First-principles data

Task: estimate the r²SCAN+rVV10 on rescaled PBEsol geometries result for the Mo impurity on the (0001) surface of hexagonal Ru [P6_3/mmc, No. 194] (close-packed A step with fourfold microfacet, stepped (01-19) without reconstruction (A and B steps alternate, average terrace width 10.5 Å), step-attached Mo_ad, 8.1 Å of step per adatom).
Answer: magnetic moment of Mo 0.0 μB

Task: estimate the r²SCAN+rVV10 on rescaled PBEsol geometries result for the Mo impurity on the (100) surface of cubic Cu [Fm-3m, No. 225] ((9 -1 1) vicinal slab, no reconstruction, steps ∥ [011], terraces 11.4 Å across, 1 Mo/7.6 Å of step, Mo-for-Cu substitution at the step edge) (remark: relaxed with another moment than this method's).
Answer: magnetic moment of Mo 2.8 μB